First-principles data

CoSi2 [No. 225], randomly distributed substitutional C on Si sites, 2.9 per 100 lattice sites, or 4% of the Si sites
functional: r2SCAN on PBEsol geometries
remark: many defects may have changed form on relaxing
density of states at the Fermi level: 0.30 states/(eV atom)

NiAl [Pm-3m], free-standing 1.21 nm thick (110) film, 6 atomic layers, with 8.6 F atoms/nm² adsorbed in an ordered layer on the top face
functional: PBEsol on rescaled r2SCAN geometries
density of states at the Fermi level (per atom of the conductor): 0.521 states/(eV atom)

ZrSi2 [No. 63], randomly distributed substitutional Si on Zr sites, 2.9 per 100 lattice sites, or 9% of the Zr sites
functional: PBEsol
remark: many defects may have changed form on relaxing
density of states at the Fermi level: 0.19 states/(eV atom)

PtAl [No. 198], randomly distributed Pt vacancies, 6.2 per 100 lattice sites, or 12% of the Pt sites
functional: r2SCAN on PBEsol geometries
density of states at the Fermi level: 0.22 states/(eV atom)

Rh [No. 225], freestanding 0.22-nm-thick (111)-oriented thin film, 1 atomic layer
functional: r²SCAN
remark: magnetic here, unlike the bulk, perhaps spuriously
density of states at the Fermi level: 1.84 states/(eV atom)

CuAl2 [No. 140], freestanding 0.57-nm-thick (110)-oriented thin film, 5 atomic layers, both faces Al-terminated and cut 1.35 Å above the next Al layer, with 4.9 O atoms/nm² adsorbed in an ordered layer on the top face
functional: PBEsol on rescaled r2SCAN geometries
density of states at the Fermi level (per atom of the conductor): 0.256 states/(eV atom)

Ru [No. 194], free-standing [10-10] nanowire (d = 0.94 nm), 24 atoms per repeat
functional: PBEsol on rescaled r2SCAN geometries
remark: functionals differ widely on its moments
density of states at the Fermi level: 1.77 states/(eV atom)

NiSi [No. 62], freestanding 0.84-nm-thick (001)-oriented thin film, 12 atomic layers, both faces Si-terminated and cut 0.59 Å above the next Ni layer, with 5.9 N atoms/nm² adsorbed in an ordered layer on the top face
functional: r²SCAN
density of states at the Fermi level (per atom of the conductor): 0.450 states/(eV atom)

Al [Fm-3m], free-standing 0.66 nm diameter [110] nanowire, 6 atoms per repeat
functional: PBEsol on rescaled r2SCAN geometries
density of states at the Fermi level: 0.626 states/(eV atom)

TiSi [No. 62], freestanding 0.18-nm-thick (010)-oriented thin film, 1 atomic layer
functional: RPBE on rescaled r2SCAN geometries
remark: partly reconstructed from the ideal cut; functionals differ widely on its moments
density of states at the Fermi level (broadened, with the Fermi level inside its gap): 0.0816 states/(eV atom)

CoAl [No. 221], freestanding 0.73-nm-thick (111)-oriented thin film, 9 atomic layers, both faces Al-terminated
functional: RPBE on rescaled PBEsol geometries
density of states at the Fermi level: 0.528 states/(eV atom)

Os2Al3 [No. 139], randomly distributed Os vacancies, 6.0 per 100 lattice sites, or 15% of the Os sites
functional: LDA on PBEsol geometries
density of states at the Fermi level: 0.33 states/(eV atom)